orthorhombic Ir-In-Sn compound IrIn$_2$Sn$_2$ (Aea2, orthorhombic), superlattice with a 1 + 1 repeat by HSE06 hybrid DFT (remark: doubtful: it includes the strain energy of another functional's geometry) => formation enthalpy -0.2 eV/atom
hexagonal Y-Pt-Pd-In compound YPtPdIn (P6$_3$mc, hexagonal) by r2SCAN meta-GGA => formation enthalpy -1.0 eV/atom
trigonal Co-Pd-Ni compound Co$_2$PdNi$_3$ (P3m1, trigonal) by OFR2 (remark: doubtful: it includes the strain energy of another functional's geometry) => formation enthalpy 0.1 eV/atom
Ti2MoCu (P4/mmm) by GGA-PBEsol => formation enthalpy -0.1 eV/atom
orthorhombic Hf-Mn-Ni compound Hf$_2$MnNi$_2$ (Immm, orthorhombic) by N12 (remark: doubtful: it relaxed to a cell whose proportions differ from the given one's by over 8%) => formation enthalpy -0.3 eV/atom
tetragonal Nb-Ti-Mo-Co compound NbTiMoCo (P4mm, tetragonal) by r2SCAN meta-GGA => formation enthalpy -0.1 eV/atom
cubic Hf-Fe-Ag compound HfFeAg$_4$ (F$\bar{4}$3m, cubic) by r2SCAN meta-GGA => formation enthalpy 0.4 eV/atom
orthorhombic ordered Al$_{0.5}$In$_{0.5}$Se (Pmmn, orthorhombic), superlattice with a 2 + 2 repeat by MACE-MPA-0 (machine-learned potential) => formation enthalpy -0.6 eV/atom
trigonal scandium silver cadmium phosphide (ScAgCdP$_2$) (P3m1, trigonal) by WC (remark: doubtful: it includes the strain energy of another functional's geometry) => formation enthalpy -0.6 eV/atom
Li2AgSb (F-43m) by GGA-PBEsol => formation enthalpy -0.5 eV/atom
tetragonal strontium magnesium bismuth antimonide (Sr$_2$Mg$_2$BiSb) (P4/nmm, tetragonal), superlattice with a 2 + 2 repeat by SOGGA => formation enthalpy -0.7 eV/atom
orthorhombic ordered Ta$_{0.5}$Nb$_{0.5}$Pd (Pmma, orthorhombic), superlattice with a 1 + 1 repeat by r2SCAN meta-GGA => formation enthalpy -0.3 eV/atom
Sr2Zn2In4SnPb (P4mm), 2 + 2 superlattice by HSE06 hybrid DFT (remark: doubtful: it includes the strain energy of another functional's geometry) => formation enthalpy -0.3 eV/atom
monoclinic Bi$_2$Ag$_2$Sr$_2$Se$_3$S$_3$ (Pm, monoclinic), superlattice with a 1 + 1 repeat by r2SCAN meta-GGA => formation enthalpy -1.0 eV/atom
CoRuNiAl (P4/mmm), 2 + 2 superlattice by SevenNet-0 (machine-learned potential) => formation enthalpy -0.2 eV/atom
Ni4BC (P-6m2), 1 + 1 superlattice by r2SCAN meta-GGA => formation enthalpy 0.1 eV/atom
orthorhombic zirconium cobalt germanide (ZrCoGe) (Pnma, orthorhombic) by r2SCAN meta-GGA => formation enthalpy -0.7 eV/atom
monoclinic ZrHfSiGeSe$_8$ (P2, monoclinic), superlattice with a 2 + 2 repeat by GGA-PBEsol => formation enthalpy -0.7 eV/atom
hexagonal barium silicide (BaSi$_2$) (P6/mmm, hexagonal) by r2SCAN meta-GGA => formation enthalpy -0.4 eV/atom [lab value: BaSi2 (Pnma): formation enthalpy -36.6 kcal/mol (298 K)]
BaLaLuO2 (P4/mmm), 1 + 1 superlattice by SCAN (remark: doubtful: it includes the strain energy of another functional's geometry) => formation enthalpy -2.5 eV/atom
tetragonal Eu$_2$HFCl$_2$ (P$\bar{4}$m2, tetragonal), superlattice with a 1 + 1 repeat by SevenNet-0 (machine-learned potential) => formation enthalpy -2.4 eV/atom
rhombohedral Co-Pd-Mn-Ni compound CoPdMnNi (R3m, rhombohedral), superlattice with a 1 + 1 repeat by vdW-DF-cx (remark: doubtful: it includes the strain energy of another functional's geometry) => formation enthalpy 0.1 eV/atom
orthorhombic Ga2Se3 (Imm2) by PET-MAD-S 1.6 (machine-learned potential) => formation enthalpy -0.7 eV/atom [lab value: Ga2Se3 (phase not stated): formation enthalpy -406 kJ/mol, or -0.841 eV/atom (298 K, emf cell)]
CuAl2Ru2 (P4/m), 1 + 1 superlattice by GGA-PBEsol => formation enthalpy -0.4 eV/atom
hexagonal gadolinium hydride (GdH$_3$) (P6$_3$/mmc, hexagonal) by MACE-MPA-0 (machine-learned potential) => formation enthalpy -0.7 eV/atom
Mg4ZnHgAs4 (P3m1), 1 + 1 superlattice by r2SCAN meta-GGA => formation enthalpy -0.5 eV/atom
orthorhombic Fe-Re-Au-Ga compound FeReAu$_2$Ga$_4$ (Pmm2, orthorhombic), superlattice with a 1 + 1 repeat by PET-OMat-S (machine-learned potential) => formation enthalpy 0.0 eV/atom
TaW2 (Fd-3m) by MS-PBEl => formation enthalpy 0.1 eV/atom
cubic barium gallium niobium oxide (Ba$_2$GaNbO$_6$) (Fm$\bar{3}$m, cubic) by HSE06 hybrid DFT => formation enthalpy -2.8 eV/atom
monoclinic Pb$_3$SeSI$_2$ (Cm, monoclinic), superlattice with a 1 + 1 repeat by GGA-PBEsol => formation enthalpy -0.6 eV/atom
Zn2SiGeP2Sb2 (P1), 3 + 3 superlattice by HSE06 hybrid DFT => formation enthalpy -0.2 eV/atom
tetragonal Gd$_2$SbO$_2$ (I4/mmm, tetragonal) by r2SCAN meta-GGA => formation enthalpy -2.9 eV/atom